indium gallium oxide (amorphous, 2 In per 1 Ga), O atom (neighbours Ga at 1.82 Å (which has 4 O), In at 2.06 Å (6 O), In at 2.06 Å (6 O)), defect-free quenched configuration #7, spectral broadening 1 eV, measured ZnO peak used as the energy calibration standard / r2SCAN with a full core hole (remark: not checked against measurements; a learned potential made the glass) / peak cross-section of the O K-edge absorption (1st of 4 peaks) 0.70 Mb / peak cross-section of the O K-edge absorption (2nd of 4 peaks) 0.66 Mb / peak cross-section of the O K-edge absorption (3rd of 4 peaks) 0.77 Mb / peak cross-section of the O K-edge absorption (4th of 4 peaks) 0.44 Mb
amorphous In-Ga oxide (In:Ga = 1:2), O atom (neighbours Ga at 1.83 Å (which has 4 O), In at 2.06 Å (5 O), In at 2.15 Å (5 O)), defect-free, quenched sample 5, 1 eV broadening, energy scale calibrated to ZnO's measured peak / LAK with a full core hole on r2SCAN geometries (remark: not checked against measurements; a learned potential made the glass) / peak cross-section of the O K-edge absorption (1st of 3 peaks) 1.20 Mb / peak cross-section of the O K-edge absorption (2nd of 3 peaks) 0.84 Mb / peak cross-section of the O K-edge absorption (3rd of 3 peaks) 0.42 Mb